O vacancy near the interface of a-SiO2 on ML MoS2, layer: amorphous SiO2, distance from interface 2: 7.3 Å, bonded atoms: 2 Si
functional: r2SCAN+rVV10
remark: one site in one model; shallow levels aren't counted
energetically favoured defect charge q throughout the energy gap of single-layer MoS2: 0.00 e